DFT results

Q: What does Boltzmann equation in r2SCAN, with Al's mass set to 69.7 give for AlAs2BrRb2Zn in I-4m2, #119 (temperature: 300, mass of: Al, mass: 69.7)?
A: The off-diagonal share of the phonon thermal conductivity at 300 K from r2SCAN Boltzmann transport with one atomic species assigned a different mass is 8.27 %, the r2SCAN BTE 4ph share of heat-carrying phonon scattering at T = 300 K with mass substitution on one element is 24.1 %, the phonon MFP at 50% κ_L accumulation at 300 K from the r2SCAN BTE with the atomic mass of one element modified is 6.3 nm, the lattice thermal conductivity along the a axis at 300 K from the Boltzmann transport equation in r2SCAN with the atomic mass of one element changed is 1.84 W m⁻¹ K⁻¹, the phonon thermal conductivity along the b axis at T = 300 K from r²SCAN Boltzmann transport calculations with the mass of one atomic species modified is 1.84 W m⁻¹ K⁻¹ and the κ_ph ∥ c (300 K, phonon BTE, DFT-r2SCAN, modified mass for one element) is 0.54 W m⁻¹ K⁻¹.

Task: estimate the DFT-r2SCAN result for ordered Rb0.25K0.75Si2 in P6/mmm, #191.
Answer: width of the transparency window above the lowest plasmon 0.63 eV, hyperbolic bandwidth 1.06 eV, chroma √(a*² + b*²) 23, CIELAB lightness 42, a* 3 and CIE b* -22

Q: What does anisotropic Eliashberg theory in r2SCAN give for C4N3Ti8 in C2/m, #12?
A: The anisotropic Eliashberg T_c (r2SCAN) is 0.2 K.

Task: estimate the DFT-r2SCAN result for NiTc in Pmma, #51.
Answer: ρ 10.61 g/cc, formation energy with respect to competing phases 51 meV per atom, E_coh 5.48 eV/atom and density of states at the Fermi energy 1.00 per eV per atom